ordered Sr<sub>0.5</sub>Ba<sub>0.5</sub>H<sub>2</sub> (P4/mmm) / MACE-MPA-0 (machine-learned potential) / lowest zone-center optical phonon frequency (negative if imaginary) 96.77 cm-1
Sr<sub>2</sub>TiCoO<sub>6</sub> (P4/mmm) / CHGNet 0.3.0 (machine-learned potential) / lowest zone-center optical phonon frequency (negative if imaginary) -209.4 cm-1
LaAsO4 (I41/amd) / DFT (r2SCAN) / lowest zone-center optical phonon frequency (negative if imaginary) 89.15 cm-1 / average electronic part of the relative permittivity 3.377 / directionally averaged long-wavelength refractive index 1.837 / Δn (n<sub>e</sub> − n<sub>o</sub>) 0.105
Al<sub>2</sub>Ru (Fm-3m) / DFT (PBE) / lowest zone-center optical phonon frequency (negative if imaginary) 252.8 cm-1